Simulation summary

* Cu2Al3 (P-3m1), Nb substituting for Cu, 1 in 18: HISS density of states N(E) averaged over approximately E_F ± 0.4 eV 0.211 states/eV per atom
* (010) Sn2Te5 surface (C2/m, no. 12), t_film = 8.6 Å: BEEF-vdW computed energy band gap 0.70 eV
* M-type gadolinium orthotantalate (C2/c, no. 15): EV93 maximum local spin moment 6.757 Bohr magnetons
* Nb4TaAlMo2 (P4/mmm, no. 123): MS1 (remark: doubtful: it includes the strain energy of another functional's geometry) alloy formation enthalpy from the Fm-3m parent compounds Nb2AlMo and Nb2TaMo -29.54 meV/atom